{"compound": "tetragonal SrMoO4(112) on top of monoclinic La2SiO5(100)", "method": "r²SCAN+rVV10 with HSE06 band edges", "barrier height for holes going from SrMoO4 to La2SiO5 [eV]": -0.521, "barrier height for electrons going from La2SiO5 to SrMoO4 [eV]": -1.58}
{"compound": "cubic SrS(100) on top of cubic NbRuSb(110), coincidence cell 2", "method": "r²SCAN+rVV10 with HSE06 band edges", "barrier height for holes going from SrS to NbRuSb [eV]": -1.94, "barrier height for electrons going from NbRuSb to SrS [eV]": 0.481}
{"compound": "orthorhombic PtO2(100) on top of orthorhombic ZrGeTe4(010)", "method": "r²SCAN+rVV10 with HSE06 band edges", "barrier height for holes going from PtO2 to ZrGeTe4 [eV]": -1.07, "barrier height for electrons going from ZrGeTe4 to PtO2 [eV]": 0.402}
{"compound": "R-3m RbHoSe2(10-14) on Pca21 ZrO2(210)", "method": "r²SCAN+rVV10 with HSE06 band edges", "remark": "4f levels left out", "barrier height for holes going from RbHoSe2 to ZrO2 [eV]": 2.60, "barrier height for electrons going from ZrO2 to RbHoSe2 [eV]": -0.337}
{"compound": "Fm-3m PbS(110) on P-4m2 InGaAs2(100) [zincblende (110)], fit 2", "method": "r²SCAN+rVV10 with HSE06 band edges", "barrier height for holes going from PbS to InGaAs2 [eV]": -0.229, "barrier height for electrons going from InGaAs2 to PbS [eV]": -0.344}
{"compound": "tetragonal CuBSe2(101) on top of cubic KZnF3(110)", "method": "r²SCAN+rVV10 with HSE06 band edges", "barrier height for holes going from CuBSe2 to KZnF3 [eV]": 4.00, "barrier height for electrons going from KZnF3 to CuBSe2 [eV]": -0.0315}
{"compound": "R-3c Al2O3(0001) on R-3m Ba3P2O8(0001)", "method": "r²SCAN+rVV10 with HSE06 band edges", "barrier height for holes going from Al2O3 to Ba3P2O8 [eV]": -0.308, "barrier height for electrons going from Ba3P2O8 to Al2O3 [eV]": 0.829}
{"compound": "F-43m GaP(110) on P42/m PdS(101), fit 2", "method": "r²SCAN+rVV10 with HSE06 band edges", "barrier height for holes going from GaP to PdS [eV]": 0.146, "barrier height for electrons going from PdS to GaP [eV]": 1.48}
{"compound": "tetragonal ZnGeAs2(110) on top of tetragonal BaTiO3(110)", "method": "r²SCAN+rVV10 with HSE06 band edges", "barrier height for holes going from ZnGeAs2 to BaTiO3 [eV]": 3.39, "barrier height for electrons going from BaTiO3 to ZnGeAs2 [eV]": 1.13}
{"compound": "cubic Ar(111) on top of InSe(0001) [P63/mmc]", "method": "r²SCAN+rVV10 with HSE06 band edges", "barrier height for holes going from Ar to InSe [eV]": -5.26, "barrier height for electrons going from InSe to Ar [eV]": 4.03}
{"compound": "cubic Y3Al5O12(110) on top of cubic BaF2(110)", "method": "r²SCAN+rVV10 with HSE06 band edges", "barrier height for holes going from Y3Al5O12 to BaF2 [eV]": 3.19, "barrier height for electrons going from BaF2 to Y3Al5O12 [eV]": 0.599}
{"compound": "orthorhombic LaRhO3(100) on top of cubic AgCl(110)", "method": "r²SCAN+rVV10 with HSE06 band edges", "barrier height for holes going from LaRhO3 to AgCl [eV]": 1.42, "barrier height for electrons going from AgCl to LaRhO3 [eV]": 1.21}
{"compound": "monoclinic Nb2O5(001) on top of tetragonal InGaP2(100) [zincblende (110)]", "method": "r²SCAN+rVV10 with HSE06 band edges", "barrier height for holes going from Nb2O5 to InGaP2 [eV]": -2.88, "barrier height for electrons going from InGaP2 to Nb2O5 [eV]": -0.556}
{"compound": "monoclinic ZnSiO3(110) on top of hexagonal MoTe2(0001)", "method": "r²SCAN+rVV10 with HSE06 band edges", "barrier height for holes going from ZnSiO3 to MoTe2 [eV]": -3.78, "barrier height for electrons going from MoTe2 to ZnSiO3 [eV]": 0.565}
{"compound": "tetragonal AlInAs2(001) [zincblende (100)] on top of tetragonal Cu2CdGeSe4(001)", "method": "r²SCAN+rVV10 with HSE06 band edges", "barrier height for holes going from AlInAs2 to Cu2CdGeSe4 [eV]": 0.813, "barrier height for electrons going from Cu2CdGeSe4 to AlInAs2 [eV]": 1.38}
{"compound": "rhombohedral GeTe(11-20) on top of rhombohedral RbErS2(10-14)", "method": "r²SCAN+rVV10 with HSE06 band edges", "remark": "4f levels left out", "barrier height for holes going from GeTe to RbErS2 [eV]": 1.71, "barrier height for electrons going from RbErS2 to GeTe [eV]": -0.750}